DFT results

Calculations on CsRb2As in Fm-3m with PBE0 yield a calculated band gap of 1.8 eV.
Calculations on Ni5SiAs in P4/mmm (ε_[001] = +1%, uniaxial) with HSE03 yield a calculated band gap of 0.0 eV.
Calculations on LiIrSe2 in R-3m with revPBE0 yield a calculated band gap of 2.5 eV.
Calculations on RbLaAu2Br6 in R3 (using the RbLaIn2Br6 cell parameters) with HSEsol yield a calculated band gap of 3.0 eV.
Calculations on BaPdAg2 in R-3m with r²SCAN+SOC yield a calculated band gap of 0.0 eV.
With DFT-HSE06, we obtain for CaCu2Si2N in Fmmm a calculated band gap of 0.0 eV.
With mBEEF, we obtain for Mg3SSeTe in Cm a calculated band gap of 3.0 eV.
Calculations on Bi3SbIn4O12 in Pm with HSE12 yield a calculated band gap of 3.7 eV.
With SOGGA, we obtain for KLiO in F-43m a calculated band gap of 2.4 eV.
With DFT-HSE06, we obtain for KAuH2 in Immm a calculated band gap of 1.4 eV.
Calculations on Al5P3As2 in Imm2 with HISS yield a calculated band gap of 2.3 eV.
Calculations on Pb4SnTe5 in R-3m (-3% biaxial strain in the (0001) plane) with HSEsol yield a calculated band gap of 0.3 eV. In the lab, Pb0.8Sn0.2Te (alloy, Fm-3m) shows a band gap of 0.21 eV (300 K, p-type, electrolyte contact, near-surface region, capacitance-voltage extrapolation).
Calculations on MgLa2SiO6 in I4/m with DFT-HSE06 yield a calculated band gap of 4.9 eV.
Calculations on Ba4Y3LuO10 in Cm (ε_biax = -2% in the (010) plane) with DSH+SOC yield a calculated band gap of 5.5 eV.
With HISS+SOC, we obtain for As3PS6 in P21 a calculated band gap of 3.3 eV.
With DFT-PBEsol, we obtain for Heusler TiCu2Al (ε_biax = -0.8% in the (001) plane) a calculated band gap of 0.0 eV.
With DFT-r2SCAN, we obtain for Pb4STe3 in C2/m (ε_[010] = -1.5%, uniaxial) a calculated band gap of 0.9 eV.
With DD-r²SCANH, we obtain for 4H-ZnS in P63mc (uniaxially strained by +1% along [0001], zero transverse strain) (remark: doubtful: the result may owe much to the strain of another method's geometry) a calculated band gap of 3.7 eV. Measurements on unstrained ZnS (4H, P63mc) find a band gap of 3.85 eV.
Calculations on Sc4Zn3Al in R-3m with revTPSS yield a calculated band gap of 0.0 eV.
With DFT-r2SCAN, we obtain for NbHfTaC3 in Imm2 (using the VHfTaC3 cell parameters) a calculated band gap of 0.0 eV.
With DFT-HSE06, we obtain for Ga4N3P in Pm a calculated band gap of 0.5 eV.
Calculations on Sr2AsI in R-3m (ε_[1-100] = -1.5%, uniaxial) with GLLB-SC yield a calculated band gap of 3.1 eV.
With DFT-HSE06, we obtain for Ge2N2O in Cmc21 a calculated band gap of 4.5 eV.
With DD-RSH-CAM, we obtain for AgAl3As2Te2 in P-4m2 (-0.8% biaxial strain in the (100) plane) a calculated band gap of 1.7 eV.